DFT results

1. Ca2BiSbO7 in Imma, orthorhombic: HSE06 alloy formation enthalpy from the Imma parent compounds Ca2Bi2O7 and Ca2Sb2O7 20.43 meV/atom